Formula & Symmetry & System & Method & Remark & Calculated band gap [eV] & experimental value \\
\hline
O8 Ru2 Ta1 V1 & Imm2 & +1.2% (010) biaxial strain & HSE06 & - & 0.00 & - \\
C$_{22}$H$_{12}$S$_4$ & P$\bar{1}$ & 3 GPa & RS-DDH & - & 2.49 & - \\
I2 Pd1 Te1 & P2$_1$/m & shear strain of +2.25% between the [100] and [010] directions & PBEsol+DMFT & doubtful: this method may have relaxed the cell to another structure than the given one & 0.00 & - \\
Cu1 Ir4 Sb3 Sr2 & P$\bar{4}$m2 & - & HSE06 & - & 0.00 & - \\
Te5 Ti1 & Cmmm & - & AM05 & - & 0.00 & - \\
ordered BBr$_{1.5}$I$_{1.5}$ & Pm & 2 GPa & vdW-DF3-opt1 & - & 2.39 & - \\
Co1 La1 Pt1 Si2 & P4/nmm & ferromagnetic configuration & PBEsol & - & 0.00 & - \\
B4 Co1 Cr4 Ni1 & Pmmm & - & PBEsol & - & 0.00 & - \\
Au2 Cd3 Sc2 & R$\bar{3}$m & -3.6% (0001) biaxial strain & LAK & - & 0.00 & - \\
NaNbWO6 & P-421m & -0.5% biaxial strain in the (001) plane & GLLB-SC & - & 4.71 & - \\
ordered In$_{0.75}$Al$_{0.25}$P$_{0.5}$Sb$_{0.5}$ & Cm & - & HSE06 & - & 0.78 & - \\
Rb1 S4 Sc2 Tl1 & P$\bar{6}$m2 & - & HSE06 & - & 2.19 & - \\
C$_7$H$_9$NO$_2$S & P1 & 2 GPa & rVV10 & doubtful: the cell isn't fully relaxed & 3.74 & - \\
CoCu5 & Cmmm & at 5 GPa & HSE06 & - & 0.00 & - \\
Au4 Ti1 & I4/m & uniaxial strain ε = +1% along [100] & HISS & - & 0.00 & - \\
Cu3 O12 Si4 Sr1 & Im$\bar{3}$ & - & r2SCAN & - & 1.59 & - \\
oxalonitrile & Pbca & +1% (001) biaxial strain & HSE06+D3 & - & 6.26 & - \\
CuAgSe3 & C2 & - & HSE06 & - & 0.00 & - \\
SrRuO3 & I4/mcm & at 1.5 GPa & PBEsol & - & 0.00 & SrRuO3 (Pnma) at ambient pressure: band gap 0 eV (a metal, no gap) \\
ordered Hf$_{0.75}$Zr$_{0.25}$PdGe & Cm & uniaxial strain ε = -1% along [100] & HSE06 & - & 0.00 & - \\
Cu1 La2 Ni1 Si4 & Amm2 & ε$_{biax}$ = +2.4% in the (001) plane, all other strains zero & r2SCAN & - & 0.00 & - \\
MoWCo4Ni2 & Cmmm & -1.2% biaxial strain in the (010) plane & HSE06 & - & 0.00 & - \\
Nb1 Ru2 Zn1 & Fm$\bar{3}$m & - & HSEsol & - & 0.00 & - \\
ordered In$_{0.25}$Al$_{0.75}$P$_{0.5}$Sb$_{0.25}$As$_{0.25}$ & Cm & +2% (100) biaxial strain & HSE06 & - & 1.44 & - \\